DFT results

| formula | space group | case | theory | remark | result |
|---|---|---|---|---|---|
| Hg1 S4 Sn1 Tl2 | No. 5 | using the Cs2HgSnS4 cell parameters | M08-HX | - | calculated energy band gap 4.62 eV |
| CS2 | P42/mnm | +2.25% biaxial strain in the (001) plane | r2SCAN+rVV10 | doubtful | directionally averaged hole effective mass (harmonic mean) 1.424 m_0 |
| lithiotantite (LiTa3O8) | - | - | DFT-PBEsol | - | lowest optical-branch frequency at the BZ center (negative for an imaginary mode) 46.50 cm⁻¹; relative permittivity εr (electronic contribution, averaged over directions) 5.133; polarization-averaged long-wavelength refractive index 2.266 |
| V3Te2Se4 | Cm | +2% uniaxial strain along [010], other dimensions held | r2SCAN+D3(BJ) | - | near-Fermi-level density of states (DOS, window half-width ≈ 0.2 eV) 0.483 states/eV per atom; strain energy 2.740 meV per atom; uniaxial normal stress (compression negative) 2.322 GPa |
| C1 Mn2 Si2 Y2 | No. 12 | FM ordering | DFT (r2SCAN) | - | net spin moment 0.40 μB per atom |
| C2 Ga1 Pb1 Sc4 | No. 187 | - | DFT-PBEsol | - | mean atomic volume 17.5 A^3/atom |
| Co4 Ru1 Zr1 | No. 216 | (001) biaxial strain, ε = +2% | DFT-PBEsol | doubtful | strain energy 9.702 meV per atom |
| Co3 Cu1 Ta1 W1 | No. 160 | - | r2SCAN+rVV10 | - | formation enthalpy 0.03 eV atom⁻¹ |
| As4 Rb4 Ti1 Zr1 | No. 23 | - | DFT-PBEsol | - | formation enthalpy -0.62 eV atom⁻¹ |
| Ta6VRu | I4/mmm | - | DFT (r2SCAN) | - | near-Fermi-level density of states (DOS, window half-width ≈ 0.2 eV) 0.923 states/eV per atom |
| Ag2 Ir1 Mn3 | No. 6 | (001) biaxial strain, ε = -2% | CHGNet 0.3.0 (machine-learned potential) | doubtful | strain energy 4.286 meV per atom; average in-plane stress (tensile positive) -1.867 GPa |
| TlNiAlF6 | P312 | - | PBEsol+DMFT | - | maximum PM-phase persistent d-shell moment 1.934 Bohr magnetons; largest instantaneous d-electron local moment 1.950 Bohr magnetons |
| Li2SnF6 (lithium hexafluorostannate) | No. 149 | - | hybrid DFT (HSE06) | - | calculated Eg^dir 7.622 eV |
| Ge2 Hg2 S1 Se1 | No. 25 | - | DFT-PBEsol | - | cell length a 3.624 Å; unit cell dimension b 5.417 Å; unit-cell parameter c 7.277 Å; density 7.642 g/cm³; avg. NN distance rNN 2.684 Å |
| La3 Mg3 Pd2 Ru1 | No. 189 | - | BLYP | doubtful: it includes the strain energy of another functional's geometry | formation enthalpy -0.62 eV atom⁻¹ |
| Zr2CoAs2 | P63/mmc | - | PBEsol+SOC | - | net spin moment 0.11 μB per atom |
| F6 Hf1 Sr1 | No. 148 | - | hybrid DFT (HSE06) | - | calculated Eg^dir 9.341 eV |
| C20 F18 | No. 5 | - | r2SCAN+D3(BJ) | - | formation enthalpy -0.92 eV atom⁻¹ |
| Bi1 O1 P1 Sr4 | No. 107 | - | MACE-MPA-0+D3(BJ) (machine-learned potential) | - | formation enthalpy -1.61 eV atom⁻¹ |
| beta-boron trioxide | No. 36 | - | TPSS | - | calculated Eg^dir 9.218 eV |
| Mn5Ni | P-62m | - | DFT (r2SCAN) | - | cell length a 4.275 Å; unit-cell parameter c 3.923 Å; density 8.916 g/cm³; avg. NN distance rNN 2.424 Å |
| Au12 Sn1 Zn3 | No. 123 | - | DFT-PBEsol | - | near-Fermi-level density of states (DOS, window half-width ≈ 0.4 eV) 0.335 states/eV per atom |
| SiTe (silicon monotelluride) | No. 74 | - | r2SCAN+rVV10 | - | near-Fermi-level density of states (DOS, window half-width ≈ 0.2 eV) 0.111 states/eV per atom |
| Mg1 Pb1 Se2 Sn3 Te3 | No. 38 | (001) biaxial strain, ε = +1% | PET-OMat-S (machine-learned potential) | - | strain energy 1.883 meV per atom; average in-plane stress (tensile positive) 0.960 GPa |